Simulation summary

α-cristobalite SiO2(101) surface with 4.9 single silanol groups per nm², band of the antisymmetric Hf-Cl stretch of Cl bonded to Hf (one mode per cell) at the reacting site after the step Zn-O-H* + HfCl4 → Zn-O-HfCl3* + HCl (earlier: ZnMe2 binds at O-H and loses Me as CH4, then H2O replaces the grafted group's Me with OH, releasing CH4), cell area 1.6 nm² | rev-vdW-DF2 (remark: the product may have lower forms) | mean bond distance of the stretching bonds: 2.335 Å